Compound & Space group & Case & Theory & Remark & Result \\
\hline
Al2ZrO5 & Cmcm & - & MACE-MPA-0 (machine-learned potential) & - & lowest optical-branch frequency at the BZ center (negative for an imaginary mode) -66.17 1/cm \\
tetragonal Nb-Ti-Au compound Nb$_{2}$TiAu$_{2}$ & I4/mmm, no. 139 & - & GGA-PBEsol & - & lowest optical-branch frequency at the BZ center (negative for an imaginary mode) 96.83 1/cm; basal-plane resistivity due to electron-phonon scattering at 300 K 32.56 μΩ cm; e-ph resistivity at 300 K (I ∥ c) 66.75 μΩ cm; electron-phonon coupling parameter 0.595; electronic mean free path at T = 300 K 3.107 nm \\
hexagonal zinc oxide (ZnO) & P6$_{3}$mc, no. 186 & +1% biaxial strain in the (11-20) plane, other dimensions held & HSE06 & - & lowest optical-branch frequency at the BZ center (negative for an imaginary mode) 32.87 1/cm \\
orthorhombic Si$_{4}$C$_{3}$Ge & Pmm2, no. 25 & at 6 GPa & HSE06 & doubtful: the cell isn't fully relaxed & lowest optical-branch frequency at the BZ center (negative for an imaginary mode) 146.8 1/cm \\
ZnPbAs2 & I-42d & at 2 GPa & GGA-PBEsol & - & lowest optical-branch frequency at the BZ center (negative for an imaginary mode) 41.49 1/cm \\
monoclinic Li$_{2}$CdSiSe$_{2}$Te$_{2}$ & C2, no. 5 & - & SevenNet-0 (machine-learned potential) & - & lowest optical-branch frequency at the BZ center (negative for an imaginary mode) 22.81 1/cm \\
trigonal Pt-Cd compound Pt$_{2}$Cd$_{3}$ & P-3m1, no. 164 & - & HSE06 & - & lowest optical-branch frequency at the BZ center (negative for an imaginary mode) 75.82 1/cm \\
monoclinic AgHfPO$_{5}$ & C2/c, no. 15 & - & r²SCAN & - & lowest optical-branch frequency at the BZ center (negative for an imaginary mode) 36.33 1/cm; mean high-frequency relative permittivity 3.536; mean long-wavelength refractive index 1.881 \\
monoclinic sodium hafnium oxide (Na$_{2}$Hf$_{2}$O$_{5}$) & C2/m, no. 12 & - & GGA-PBEsol & - & lowest optical-branch frequency at the BZ center (negative for an imaginary mode) 39.41 1/cm; mean high-frequency relative permittivity 3.077; mean long-wavelength refractive index 1.754 \\
monoclinic InAlBP$_{3}$ & Cm, no. 8 & - & PET-MAD-S 1.6 (machine-learned potential) & - & lowest optical-branch frequency at the BZ center (negative for an imaginary mode) 105.0 1/cm \\
monoclinic CaZn$_{2}$PBr$_{3}$ & Pm, no. 6 & - & GGA-PBEsol & - & lowest optical-branch frequency at the BZ center (negative for an imaginary mode) 39.74 1/cm \\
LiC2HO2 & P-1 & +3% uniaxial strain along [100] & GGA-PBEsol & - & lowest optical-branch frequency at the BZ center (negative for an imaginary mode) 102.5 1/cm; mean high-frequency relative permittivity 2.752; mean long-wavelength refractive index 1.659 \\
tetragonal magnesium indium selenide (MgIn$_{2}$Se$_{4}$) & I-42m, no. 121 & +0.8% biaxial strain in the (110) plane & WC & - & lowest optical-branch frequency at the BZ center (negative for an imaginary mode) 62.76 1/cm \\
monoclinic lead selenide (Pb$_{3}$Se$_{4}$) & C2/m, no. 12 & on the lattice of Sn3Se4 & GGA-PBEsol & - & lowest optical-branch frequency at the BZ center (negative for an imaginary mode) 41.50 1/cm \\
rhombohedral lanthanum zinc titanium oxide (La$_{2}$ZnTiO$_{6}$) & R-3, no. 148 & - & GGA-PBEsol & - & lowest optical-branch frequency at the BZ center (negative for an imaginary mode) -50.20 1/cm; mean high-frequency relative permittivity 5.716; mean long-wavelength refractive index 2.391; signed birefringence (n$_{ε}$ − n$_{ω}$) -0.083 \\
cubic cobalt silver carbide (Co$_{3}$AgC) & Pm-3m, no. 221 & - & HSE06 & doubtful & lowest optical-branch frequency at the BZ center (negative for an imaginary mode) 145.0 1/cm \\
tetragonal Co-Ni-Al compound Co$_{2}$NiAl & P4/mmm, no. 123 & - & r²SCAN & - & lowest optical-branch frequency at the BZ center (negative for an imaginary mode) 182.3 1/cm \\
tetragonal zirconium niobium carbide (ZrNb$_{3}$C$_{4}$) & I4/mmm, no. 139 & - & SevenNet-l3i5 (machine-learned potential) & - & lowest optical-branch frequency at the BZ center (negative for an imaginary mode) 136.2 1/cm \\
cubic ruthenium rhodium phosphide (RuRhP) & F-43m, no. 216 & - & HSE06 & - & lowest optical-branch frequency at the BZ center (negative for an imaginary mode) 220.2 1/cm \\
MnPd2PtO6 & Cmmm & -0.75% biaxial strain in the (001) plane & MACE-MPA-0 (machine-learned potential) & - & lowest optical-branch frequency at the BZ center (negative for an imaginary mode) 111.1 1/cm \\
Sc2AlN3 & I4/mmm & - & GGA-PBEsol & doubtful: two programs disagree under PBEsol & lowest optical-branch frequency at the BZ center (negative for an imaginary mode) 132.3 1/cm \\
orthorhombic HfSi$_{2}$GeS$_{8}$ & Cmm2, no. 35 & - & MACE-MPA-0 (machine-learned potential) & - & lowest optical-branch frequency at the BZ center (negative for an imaginary mode) -166.9 1/cm \\
trigonal BaSi2 & P-3m1 & +1.5% biaxial strain in the (10-10) plane & HSE06 & - & lowest optical-branch frequency at the BZ center (negative for an imaginary mode) 133.4 1/cm \\
Ta3VN2 & P3m1 & - & GGA-PBEsol & - & lowest optical-branch frequency at the BZ center (negative for an imaginary mode) 65.42 1/cm; basal-plane resistivity due to electron-phonon scattering at 300 K 18.23 μΩ cm; e-ph resistivity at 300 K (I ∥ c) 16.58 μΩ cm; electron-phonon coupling parameter 0.448; electronic mean free path at T = 300 K 6.289 nm \\
MgAg2Al2 & C2/m & +1.2% biaxial strain in the (001) plane & HSE06 & - & lowest optical-branch frequency at the BZ center (negative for an imaginary mode) 66.90 1/cm \\
monoclinic lead cadmium tin selenide (PbCdSn$_{2}$Se$_{4}$) & P2/m, no. 10 & -0.8% biaxial strain in the (001) plane & BEEF-vdW & - & lowest optical-branch frequency at the BZ center (negative for an imaginary mode) -28.03 1/cm \\
Hf2Cr3Pt & R-3m & - & GGA-PBEsol & - & lowest optical-branch frequency at the BZ center (negative for an imaginary mode) 95.49 1/cm \\
rhombohedral In$_{6}$AlAs$_{6}$Sb & R3m, no. 160 & at 2 GPa & GGA-PBEsol & - & lowest optical-branch frequency at the BZ center (negative for an imaginary mode) 21.92 1/cm \\
In2Al5P3As4 & R3m & - & PET-OMAD-S (machine-learned potential) & - & lowest optical-branch frequency at the BZ center (negative for an imaginary mode) 34.09 1/cm \\
rhombohedral ordered Ba$_{0.8}$Ca$_{0.2}$Se & R-3m, no. 166 & +1.12% shear strain between [0001] and [1-100] & GGA-PBEsol & - & lowest optical-branch frequency at the BZ center (negative for an imaginary mode) 40.97 1/cm; mean high-frequency relative permittivity 5.635; mean long-wavelength refractive index 2.374 \\
trigonal lithium scandium telluride (LiScTe$_{2}$) & P-3m1, no. 164 & - & MACE-MPA-0 (machine-learned potential) & - & lowest optical-branch frequency at the BZ center (negative for an imaginary mode) 89.91 1/cm \\
brownmillerite Sr$_{2}$In$_{2}$O$_{5}$ & Ima2, no. 46 & +0.8% uniaxial strain along [100] & GGA-PBEsol & - & lowest optical-branch frequency at the BZ center (negative for an imaginary mode) 58.72 1/cm \\